PtPdSr₂O₆ [P2₁/m]
functional: r2SCAN+rVV10
formation energy per atom: -1.72 eV per atom

NaSr$_3$Be$_3$(BO$_3$)$_3$F$_4$ [R3m]
functional: r2SCAN meta-GGA
formation energy per atom: -3.17 eV per atom

KTaSiO$_5$ [C2/c]
functional: r2SCAN meta-GGA
formation energy per atom: -2.93 eV per atom

Ac4Ti3O12 [I4/mmm]
functional: r2SCAN meta-GGA
formation energy per atom: -3.63 eV per atom

Sc$_6$Ta$_5$Re$_3$N$_{16}$ [Amm2]
functional: DFT (PBEsol)
formation energy per atom: -1.46 eV per atom

Zr$_6$Zn$_{23}$Si [Fm-3m]
functional: r2SCAN meta-GGA
formation energy per atom: -0.34 eV per atom

Sr$_7$CuPd$_8$F$_{48}$ [P-1]
functional: r2SCAN meta-GGA
formation energy per atom: -2.43 eV per atom

Zn$_9$In(CN$_2$)$_{10}$ [P1]
functional: r2SCAN meta-GGA
formation energy per atom: -0.11 eV per atom